DFT results

r2SCAN ΔSCF gives a complex of Cd at the Ga position and a vacant P site (CdGa–VP) in zincblende GaP (charge -2, atom: P with 3 Ga at 2.32 to 2.33 Å and 1 Cd at 2.59 Å, 2.6 Å from the defect) (remark: such values missed their lab check, which had only other elements; one k-point can split like atoms by about 0.3 eV) a P 2p BE shift vs. pristine crystal of -1.03 eV, an initial-state component of the phosphorus 2p XPS chemical shift, referenced to the defect-free host of -0.97 eV and a screening contribution to the P 2p binding-energy shift with respect to the pristine crystal of -0.06 eV.
r2SCAN ΔSCF predicts that a complex of N at the P position and a vacant P site (NP–VP) in zincblende InP (charge +3, atom: P with 4 In at 2.53 to 2.61 Å, 4.1 Å from the defect) (remark: such values missed their lab check, which had only other elements; one k-point can split like atoms by about 0.3 eV) has a P 2p BE shift vs. pristine crystal of 0.81 eV, an initial-state component of the phosphorus 2p XPS chemical shift, referenced to the defect-free host of 0.86 eV and a screening contribution to the P 2p binding-energy shift with respect to the pristine crystal of -0.05 eV.